DFT results

clean Si(001)-(2×1) modelled with a four-dimer supercell, neutral Sn atom on Si's site, periodic surface cell, 1.18 nm²; r2SCAN+rVV10; mean Sn–host bond length ⟨d⟩ at a site in the outermost atomic layer 2.68 Å; mean Sn–host bond distance with Sn in the 2nd atomic layer 2.59 Å; mean length of the Sn atom's bonds to the host (in the third atomic layer (between the dimer rows)) 2.56 Å; mean length of the Sn atom's bonds to the host (in the third atomic layer (under a dimer row)) 2.75 Å; mean length of the Sn atom's bonds to the host (in the fourth atomic layer (between the dimer rows)) 2.55 Å; mean length of the Sn atom's bonds to the host (in the fourth atomic layer (under a dimer row)) 2.53 Å
hydrogen-terminated Ge(110) surface, neutral Sn atom on Ge's site, periodic surface cell, 1.36 nm²; r2SCAN+rVV10; mean Sn–host bond length ⟨d⟩ at a site in the outermost atomic layer 2.60 Å; mean Sn–host bond distance with Sn in the 2nd atomic layer 2.60 Å; mean Sn–host bond length with Sn two atomic layers below the topmost layer 2.58 Å; mean length of the Sn atom's bonds to the host (in the fourth atomic layer) 2.58 Å; mean distance from tin in the sixth atomic layer to its bonded host neighbours 2.58 Å